Computed values

According to DFT-r2SCAN, W4B [#63] has a volume of 13.9 A^3/atom.
At the DFT-r2SCAN level, BaIr2O5 [#12] shows a volume of 14.1 A^3/atom.
At the DFT-r2SCAN level, Ba2CuTaTe5 [#2] shows a volume of 34.4 A^3/atom.
According to DFT-r2SCAN, Pt2Al3Si [Cmc21] has a volume of 16.2 A^3/atom.